First-principles data

- ordered In$_{0.5}$Ga$_{0.5}$As, PKA on the As sublattice, CuAu-ordered ZB, first shell 2 Ga and 2 In, 144 atoms per supercell, 0 K, recoil direction [-1 0.25 0.08], 41° off the closest bond, b = 1.6 Å from the Ga atom 1.9 Å downstream, single run, E$_R$ = 17.2 eV: PBEsol on r²SCAN geometries (remark: not checked against measurements) total formation energy of the relaxed residual defects 4.82 eV
- disilicon dinitride oxide, PKA on the N sublattice, sinoite structure, c < b < a, PKA bonded to 3 Si, 200-atom supercell, 0 K, recoil along [-0.36 -1 0.1], 69° from the direction to a bonded neighbor, impact parameter 0.2 Å with the O atom 4.1 Å ahead, single trajectory, PKA energy 17.2 eV: PBEsol on r²SCAN geometries (remark: not checked against measurements) total formation energy of the relaxed residual defects 9.18 eV
- WSe2, recoiling Se atom, 2H polytype, bonded to 3 W, 150-atom cell at 0 K, at r2SCAN+rVV10's lattice, kicked along [0.8 -1 0.2 -0.14], 60° from pointing at a bonded neighbour, on a line that passes 1.5 Å from the Se atom 3.0 Å ahead, one trajectory after a recoil of 15.7 eV: RPBE on r²SCAN geometries (remark: not checked against measurements) total formation energy of the relaxed residual defects 6.58 eV
- cubic gallium phosphide (No. 216), PKA on the Ga sublattice, 144-atom simulation box at 0 K, 4 bonded P neighbours, impulse along [-1 1 0.2] at 43° to the direction towards one of them, Ga atom 3.8 Å forward along the recoil axis and 0.5 Å off it: r²SCAN molecular dynamics (remark: not checked against measurements) stored energy of the relaxed damage for a recoil energy of 13.1 eV 6.43 eV, stored energy of the relaxed damage for a recoil energy of 14.3 eV 6.43 eV
- cubic gallium antimonide (No. 216), PKA on the Ga sublattice, [-1 0.15 0.55] recoil in a 144-atom cell at 0 K, 4-fold Sb coordination, launched 46° from the vector to a bonded neighbour, initial line of flight passing 1.2 Å from the Sb atom 4.9 Å ahead: r²SCAN molecular dynamics (remark: not checked against measurements) stored energy of the relaxed damage for a recoil energy of 27.1 eV 6.65 eV, stored energy of the relaxed damage for a recoil energy of 29.7 eV 6.21 eV
- cubic boron nitride (No. 216), PKA on the B sublattice, E$_{recoil}$ = 51.4 eV, single run, T = 0 K, N = 184 atoms, CN = 4 (N), PKA direction [1 1 0.17], 28° off the PKA→N bond vector, impact parameter b = 0.3 Å to B 2.5 Å ahead: HSE06 on r²SCAN geometries (remark: not checked against measurements) total formation energy of the relaxed residual defects 14.42 eV
- cubic aluminum antimonide (No. 216), PKA on the Al sublattice, E$_{recoil}$ = 9.95 eV, single run, T = 0 K, N = 144 atoms, CN = 4 (Sb), PKA direction [0.27 -0.77 1], 48° off the PKA→Sb bond vector, impact parameter b = 1.1 Å to Al 4.2 Å ahead: HSE06 on r²SCAN geometries (remark: not checked against measurements) total formation energy of the relaxed residual defects 4.93 eV
- hexagonal gallium nitride (No. 186), PKA on the N sublattice, WZ, PKA coordinated by 4 Ga, 192 atoms, 0 K, [-0.37 1 -0.63 0.32] recoil, 20° to a PKA→bonded neighbor vector, impact parameter b = 0.7 Å for Ga 1.8 Å downrange, single run, E$_{PKA}$ = 29.7 eV: DFT-r2SCAN (remark: not checked against measurements) total formation energy of the relaxed residual defects 7.48 eV
- IGZO, PKA on the O sublattice, layered Ga/Zn-ordered phase, axes b < a < c, first shell 3 In and 1 Zn, N = 182, 0 K, initial velocity ~3° off [100], 60° from the nearest neighbour bond, In atom 3.9 Å along the track at 0.9 Å impact parameter: r²SCAN molecular dynamics (remark: not checked against measurements; may depend on the k-points and the cell's size) stored energy of the relaxed damage for a recoil energy of 14.3 eV 6.14 eV
- molybdenum disulfide, PKA on the S sublattice, 2H polytype, 3-fold Mo-coordinated, 150-atom supercell at 0 K, r2SCAN+rVV10 lattice constants, recoil along [-1 0.04 0.96 0.42], 4° from the nearest bond direction, impact parameter 0.2 Å to the Mo atom 2.4 Å ahead, single trajectory at a 24.8 eV recoil: HSE06 on r²SCAN geometries (remark: not checked against measurements) total formation energy of the relaxed residual defects 6.09 eV